## MgP3O9 (Cc)
DFT-r2SCAN results
effective mass of electrons at an angle of 4° to the normal of the (100) plane: 9.7 mₑ
me* along b: 21 mₑ
electron mass 4° off the c-axis: 27 mₑ

## FeNi3B2 (No. 42)
DFT-r2SCAN results
volume-normalized absorption cross section of a small nanosphere in water (400–700 nm): 14 μm²/μm³
volume-normalized absorption cross section of a small nanosphere in water (700–1350 nm): 5.3 μm²/μm³

## BiAl(BO3)2 (C2)
DFT-r2SCAN results
heat of formation: -2.5 eV per atom

## NiPdRhS4 (No. 74)
DFT-r2SCAN results
interband ε2 at 3 eV: 14
interband ε2 at 5 eV: 4.4

## C6H6CaCl2N2O (No. 7)
r²SCAN+rVV10 results
B/G ratio: 2.53
longitudinal sound velocity: 3.76 km/s
transverse speed of sound: 1.91 km/s
average acoustic velocity: 2.14 km/s
Debye temperature θD: 272 K
κL,min: 0.76 W/m·K

## Ba2Pd6GeAs (No. 166)
DFT-r2SCAN results
remark: metallic, and in good metals electrons carry most of the heat
B/G ratio: 3.80
longitudinal sound velocity: 3.91 km/s
transverse speed of sound: 1.73 km/s
average acoustic velocity: 1.95 km/s
Debye temperature θD: 208 K
κL,min: 0.53 W/m·K

## FeNiPt (Amm2)
DFT-r2SCAN results
heat of formation: -0.2 eV per atom

## VRe2O9 (No. 36)
r²SCAN+U+rVV10 results
heat of formation: -1.9 eV per atom

## CsLuP2O7 (P21/c)
DFT-r2SCAN results
shear modulus of elasticity: 29.9 GPa
elastic modulus (E): 73.4 GPa
Poisson coefficient: 0.23
density: 4.45 g/cm^3
hydrostatic bulk modulus: 43.9 GPa
universal elastic anisotropy index: 0.82

## CsPbAsO4 (No. 11)
DFT-r2SCAN results
NN As–O separation: 1.68 angstrom
NN Pb–O separation: 2.32 angstrom
NN Cs–O separation: 3.06 angstrom

## CaAgCuF6 (No. 163)
DFT-r2SCAN results
heat of formation: -2.4 eV per atom

## YNi2Al5 (No. 139)
DFT-r2SCAN results
volume-normalized absorption cross section of a small nanosphere in water (400–700 nm): 14 μm²/μm³
volume-normalized absorption cross section of a small nanosphere in water (700–1350 nm): 7.1 μm²/μm³

## Rb3InOS2 (C2/m)
r²SCAN+rVV10 results
electron effective mass: 0.37 mₑ

## MgZrTi2 (No. 99)
DFT-r2SCAN results
magnesium electric field gradient (Vzz): -1.45 ×10²¹ V/m²
ηQ(Mg): 0.00
abs(CQ) for Mg: 6.96 MHz
highest nuclear quadrupole resonance frequency of magnesium: 2.09 MHz
zirconium electric field gradient (Vzz): -6.69 ×10²¹ V/m²
ηQ(Zr): 0.00

## TiZnGa2 (P4/mmm)
DFT-r2SCAN results
electronic DOS at the Fermi energy: 0.26 per eV per atom

## CuMnSeS (No. 160)
DFT-r2SCAN results
NN Cu–S separation: 2.28 angstrom
NN Cu–Se separation: 2.37 angstrom
NN Mn–S separation: 2.37 angstrom

## Ta4ZnC3 (No. 194)
DFT-r2SCAN results
volume-normalized absorption cross section of a small nanosphere in water (400–700 nm): 11 μm²/μm³
volume-normalized absorption cross section of a small nanosphere in water (700–1350 nm): 3.1 μm²/μm³

## Sr2Rh5Sn4 (Fmmm)
DFT-r2SCAN results
average Bader volume of Sr: 19.8 Å3
average Bader volume of Rh: 23.2 Å3
average Bader volume of Sn: 21.7 Å3

## La6As2SeS3 (No. 12)
r²SCAN+rVV10 results
heat of formation: -2.2 eV per atom

## Co2Zn (No. 139)
DFT-r2SCAN results
bare Drude plasma energy: 7.24 eV
smallest principal Drude plasma energy ħω_p: 7.04 eV
position of the lowest plasmon resonance: 14.84 eV
−ε1/ε2 at 633 nm: 0.30
solar absorptance αs (opaque): 32 %
luminous transmittance of a 10 nm thick film: 28 %

## K3LaU2Te6 (C2/m)
r²SCAN+rVV10 results
U 5f electron count per atom (filled states): 3.2
VBM-referenced center of mass of the occupied U 5f partial DOS: -0.22 eV
Te 5s electron count per atom (filled states): 1.7
VBM-referenced center of mass of the occupied Te 5s partial DOS: -10.99 eV
Te 5p electron count per atom (filled states): 4.7
VBM-referenced center of mass of the occupied Te 5p partial DOS: -2.60 eV

## LaCu6 (No. 62)
DFT-r2SCAN results
heat of formation: -0.1 eV per atom

## CsNaPaCl6 (No. 163)
r²SCAN+rVV10 results
heat of formation: -2.3 eV per atom

## In3V2F9 (No. 167)
r²SCAN+U shifted to the HSE06 gap results
absorption threshold for vertical transitions at α = 1 μm⁻¹: 3.36 eV
theoretical optical absorption onset relative to Eg: 0.03 eV
absorption threshold for vertical transitions at α = 10 μm⁻¹: 5.46 eV
direct optical absorption coefficient α at λ = 589 nm: 0.00 per μm
limiting efficiency of a 0.5-micrometre-thick solar cell based on the direct absorption spectrum: 0.6 %

## ScCrNbO6 (P-31c)
r²SCAN+U results
hole effective density of states (Nv) at 300 K: 8.2e+20 per cm³
spacing between the uppermost valence band and the next one of like spin: 0.00 eV
depth of the opposite-spin valence-band top below the VBM: 0.71 eV

## Ca4AsS2Br (No. 139)
r²SCAN+rVV10 results
arsenic electric field gradient (Vzz): -4.41 ×10²¹ V/m²
ηQ(As): 0.00
abs(CQ) for As: 33.1 MHz
highest nuclear quadrupole resonance frequency of arsenic: 16.6 MHz
sulfur electric field gradient (Vzz): 0.44 ×10²¹ V/m²
ηQ(S): 0.00

## Ta2Al5Ge5 (Cmcm)
DFT-r2SCAN results
average Bader volume of Ta: 16.4 Å3
average Bader volume of Al: 10.4 Å3
average Bader volume of Ge: 25.4 Å3

## Cs2RbNpBr6 (No. 14)
r²SCAN+U results
cesium electric field gradient (Vzz): -2.73 ×10²¹ V/m²
ηQ(Cs): 0.31
abs(CQ) for Cs: 0.226 MHz
highest nuclear quadrupole resonance frequency of cesium: 0.048 MHz
rubidium electric field gradient (Vzz): 0.86 ×10²¹ V/m²
ηQ(Rb): 0.47

## Nb2Fe3Pt (No. 194)
DFT-r2SCAN results
minimum Fe–Fe interatomic distance: 2.36 angstrom
NN Fe–Pt separation: 2.54 angstrom
NN Nb–Fe separation: 2.87 angstrom

## CaHfSi2O7 (No. 5)
DFT-HSE06 results
theoretical electronic band gap: 7.0 eV

## LiBa2Cu3Sb4 (No. 115)
DFT-r2SCAN results
lithium electric field gradient (Vzz): -0.01 ×10²¹ V/m²
barium electric field gradient (Vzz): 4.51 ×10²¹ V/m²
ηQ(Ba): 0.06
abs(CQ) for Ba: 25.7 MHz
highest nuclear quadrupole resonance frequency of barium: 12.9 MHz

## Sr4Ti4O11 (No. 38)
r²SCAN+U results
fractional change in magnetic moment per fractional change in volume: 0.47
hydrostatic bulk modulus: 147 GPa